{"compound": "FeCuO", "space_group": "P4/nmm", "system": "(100) surface plane, 11.3 Å film", "method": "hybrid DFT (HSE06)", "remark": "not the ground state; doubtful: it includes the strain energy of another functional's geometry", "E_surf [J/m^2]": 1.0}
{"compound": "MoPd7", "space_group": "I4/mmm", "system": "(100) surface plane, 5.8 Å film", "method": "DFT-PBEsol", "E_surf [J/m^2]": 2.1}